Cd2Se3TeZn2 [Fmm2, no. 42] by PBE+D3 (remark: doubtful: it includes the strain energy of another functional's geometry) → energy of mixing from CdZnTe2 and CdZnSe2 in the P-4m2 structure 9.093 meV/atom
CdSeTeZn [Pmm2, no. 25] by revPBE → energy of mixing from CdZnTe2 and CdZnSe2 in the P-4m2 structure 16.66 meV/atom